DFT results

orthorhombic SrMg2AsP in #65 was studied in r²SCAN, where its formation energy equals -1.0 eV/atom.

tetragonal La2Zn3AlGe4 in #115 was studied in HSE, where its formation energy equals -0.5 eV/atom.

tetragonal Ga7N2P5 in #119 was studied in vdW-DF3-opt2, where its formation energy equals -0.3 eV/atom.

Within GGA-PBEsol, tetragonal Ba2LiAg3In4 in #115 is found to have a formation energy of -0.3 eV/atom.

Within vdW-DF-cx, rhombohedral Ca4AgAu2Bi in #166 is found to have a formation energy of -0.7 eV/atom.

Within PET-MAD-S 1.6 (machine-learned potential), W4Mo5 in I4/mmm is found to have a formation energy of 0.0 eV/atom.

monoclinic Mg3SeTe2 in #9 was studied in WC (remark: doubtful: it includes the strain energy of another functional's geometry), where its formation energy equals -1.0 eV/atom.

Within PET-OMAD-S (machine-learned potential), trigonal Pt3CuAl6 in #156 is found to have a formation energy of -0.8 eV/atom.